First-principles data

At the DFT-r2SCAN level, Ge diffusing by the vacancy mechanism in cubic IrAl (No. 221) (occupying the Al lattice site, associated with a missing Al atom) (remark: not checked against measurements; the ideal crystal is unstable in this method; an upper bound; activation energies built on it missed their lab check) shows a migration barrier in all three dimensions of 2.58 eV and a maximum saddle-point energy of the dopant-moving jumps, with the lowest dopant–vacancy pair as zero of 1.61 eV.
According to DFT-r2SCAN, interstitial Ag (Agᵢ) diffusion in bixbyite Sc₂O₃ (path: the lowest for long-range travel, charge +1) (remark: not checked against measurements) has an E_mig of 1.28 eV.
According to PBEsol on r2SCAN geometries, Ti diffusing by the vacancy mechanism in cubic Au (No. 225) (occupying the Au lattice site, associated with a missing Au atom) (remark: not checked against measurements; sensitive to the numerical settings; a moment differs between the k-meshes) has a migration barrier in all three dimensions of 1.28 eV.
According to optB86b-vdW on r2SCAN geometries, Y diffusing by the vacancy mechanism in tetragonal Ti₂N (No. 136) (occupying the Ti lattice site, associated with a missing Ti atom) (remark: not checked against measurements; activation energies built on it missed their lab check) has a migration energy along [001] of 2.33 eV, an upper bound on the migration barrier for three-dimensional diffusion of 2.45 eV and a maximum saddle-point energy of the dopant-moving jumps, with the lowest dopant–vacancy pair as zero of 0.94 eV.
At the DFT-r2SCAN level, diffusion of the pair of substitutional Ni and a vacancy on Si sites in bulk C11b MoSi2 (remark: not checked against measurements) shows an E_mig of 0.51 eV.
At the DFT-r2SCAN level, interstitial Be (Beᵢ) diffusion in hexagonal WC (No. 187) (remark: not checked against measurements) shows a migration energy in the (001) plane of 5.53 eV, an upper bound on the migration barrier for three-dimensional diffusion of 6.81 eV and a formation energy of the highest transition state for Be migration, referenced to bulk Be of 6.20 eV.
According to RPBE, diffusion of the interstitial H along the coincidence interface of Si-terminated NiSi2(111) with Si-terminated 3C-SiC(111) (9:13 supercell match, relative rotation 13.9°, with the strain (2.9% and 2.9%) applied to SiC) (remark: the same calculation in r2SCAN missed its lab check; an idealized interface; some host atoms leave their sites in the lowest form) has a migration barrier along [-101] of 0.93 eV, a migration barrier along [1-21] of 0.93 eV, an excess migration barrier over bulk for the easiest direction of 0.76 eV and a migration barrier in the easiest direction minus the bulk's, plus the segregation energy of -0.44 eV.
At the optB86b-vdW on r2SCAN geometries level, Fe migration by the interstitial mechanism in Mo2C (Pbcn) (axes a < c < b) (remark: not checked against measurements) shows a migration energy in the (010) plane of 0.81 eV, a migration barrier in all three dimensions of 1.11 eV and a formation energy of the highest transition state for Fe migration, referenced to bulk Fe of 4.32 eV.
At the DFT-PBEsol level, diffusion of the pair of substitutional Cu and a vacancy on Al sites along the Σ11 (113)[1-10] symmetric tilt grain boundary in L12 Al3Sc (remark: not checked against measurements; a lower path may exist) shows a migration barrier along [1-10] of 0.84 eV, a migration barrier along [33-2] of 1.30 eV, an excess migration barrier over bulk for the easiest direction of -0.32 eV and a migration barrier in the easiest direction minus the bulk's, plus the segregation energy of -0.21 eV.
At the r2SCAN+rVV10 level, diffusion of the Cu vacancy in bulk θ-CuAl2 (remark: the same calculation in r2SCAN missed its lab check) shows an E_mig of 0.85 eV.
At the RPBE on r2SCAN geometries level, Fe diffusing by the vacancy mechanism in hexagonal Os (No. 194) (occupying the Os lattice site, associated with a missing Os atom) (remark: not checked against measurements) shows a migration energy in the (001) plane of 2.67 eV, an upper bound on the migration barrier for three-dimensional diffusion of 2.79 eV, a maximum saddle-point energy of the dopant-moving jumps, with the lowest dopant–vacancy pair as zero of 1.52 eV and an Eb(solute–vacancy), with Eb > 0 for attraction of 0.03 eV.
At the DFT-r2SCAN level, diffusion of the pair of substitutional Mn and a vacancy on Ni sites along the Σ3 (111)[1-10] symmetric tilt grain boundary in CsCl-type NiAl (remark: not checked against measurements; a path might leave an antisite behind; a lower path may exist) shows a migration barrier along [1-10] of 2.29 eV, a migration barrier along [11-2] of 2.29 eV, an excess migration barrier over bulk for the easiest direction of -0.56 eV and a migration barrier in the easiest direction minus the bulk's, plus the segregation energy of -1.12 eV.